Calculated properties

L12 PtPd3 (Pm-3m), -3% biaxial strain in the (001) plane by LDA → volume 14 Å³ per atom
trigonal C<sub>4</sub>Ge<sub>3</sub>Ti (No. 156) by GFN1-xTB (tight binding) → hole mass (harmonic mean over directions) 0.828 m_e, shear modulus (Hill average) 81.37 GPa, Young's modulus (Hill average) 208.4 GPa, elastic constant C11 295.8 GPa, elastic constant C12 105.8 GPa
GaAuO3 (Cmmm) by MACE-MPA-0 (machine-learned potential) → elastic Debye temperature 362.1 K
hexagonal In<sub>2</sub>Mg (No. 189) by PBEsol (remark: doubtful) → density of states within about 0.2 eV of the Fermi level 0.457 states/eV per atom
MgSnSe2 (R-3m) by HSE06 → calculated smallest direct gap 0.938 eV
tetragonal H<sub>4</sub>PtRb<sub>2</sub> (No. 139) by PET-MAD-S 1.6 (machine-learned potential) → volume 21 Å³ per atom
rhombohedral ordered TiPdGe<sub>0.5</sub>Si<sub>0.5</sub> (No. 160), -1.2% (0001) biaxial strain by PBEsol (remark: doubtful) → mean electronic relative permittivity 20.90, long-wavelength refractive index (mean over directions) 4.572
rhombohedral BiIPb<sub>2</sub> (No. 166) by PBEsol → bulk modulus 34 GPa
hexagonal CaGa<sub>2</sub>Pd<sub>4</sub>Y (No. 187) by TM → volume 19 Å³ per atom
monoclinic AlS<sub>2</sub>Tl (No. 15) by HSE06 (remark: doubtful: it relaxed to a cell whose proportions differ from the given one's by over 8%) → volume 28 Å³ per atom
L12 Rh<sub>3</sub>Ta, +2.4% [001] uniaxial strain by PBEsol (remark: without LO-TO splitting) → top optical phonon 226 cm⁻¹
trigonal Ag<sub>2</sub>Br<sub>6</sub>Th (No. 162) by BEEF-vdW → lowest optical phonon at the zone centre (negative if imaginary) 18.84 cm⁻¹
orthorhombic seleninyl difluoride (No. 29), at p = 2 GPa by rVV10 (remark: without LO-TO splitting) → top optical phonon 858 cm⁻¹
rhombohedral Hf<sub>2</sub>PtV<sub>3</sub> (No. 166), +0.75% [0001] uniaxial strain by r2SCAN → mean transverse strain -0.252 %
orthorhombic Ag<sub>2</sub>GeS<sub>4</sub>Sr (No. 23) by PBEsol (remark: doubtful: the gap is so narrow that the bands may be inverted) → hole mass (harmonic mean over directions) 0.373 m_e
Ir4Bi4SeS3 (R3) by HSE06 → density 12.48 g/cm³, mean distance to the nearest neighbour 2.520 Å, lattice constant a 8.780 Å, lattice constant c 10.64 Å, mean distance from Se to its 4 nearest neighbours 2.554 Å, mean distance from S to its 4 nearest neighbours 2.503 Å